Sc2MgO4 (space group Fd-3m, #227), start: r²SCAN | GW (G0W0@r2SCAN) | calculated band gap: 6.8 eV
NaTa2In (space group P4/nmm) | PBEsol | calculated band gap: 0.0 eV
In7Ag8GdTe12Se4 (space group P1, #1) | HSE06 | calculated band gap: 1.1 eV
Ti5S2 (space group I4/mmm, #139) | HSE06 | calculated band gap: 0.0 eV
CuCsP2S6 (space group I4/mcm, #140) | HSE06 | calculated band gap: 2.4 eV
SnAl4Te4 (space group I-4, #82) | G0W0 with spin-orbit coupling | calculated band gap: 2.2 eV
GaZn3RbS5 (space group P222_1, #17) | HSE06 | calculated band gap: 2.8 eV
SiO2 (space group I-42d, #122) | HSE06 | calculated band gap: 7.4 eV [observed: SiO2 (phase not stated): band gap 9.0 eV (300 K)]
CdLiNaTe2 (space group Cmc2_1, #36) | HSE06 | calculated band gap: 2.1 eV
RuGa2KO6 (space group Cmcm, #63) | HSE06 | calculated band gap: 2.5 eV
W11TeO36 (space group P4mm, #99) | HSE06 | calculated band gap: 1.6 eV
K8Na7MoC16 (space group Pm) | HSE06 | calculated band gap: 1.2 eV
CO4SF2 (space group Cmm2, #35) | r2SCAN+rVV10 | calculated band gap: 6.0 eV
SnTeO4F2 (space group Pbcn, #60) | HSE06 | calculated band gap: 3.5 eV
monoclinic GaInO3 | G0W0 with spin-orbit coupling | calculated band gap: 4.0 eV [observed: band gap 3.3 eV (β-Ga2O3 type, approximate)]
Al2BaTe4 (space group P2/m, #10) | HSE06 | calculated band gap: 2.4 eV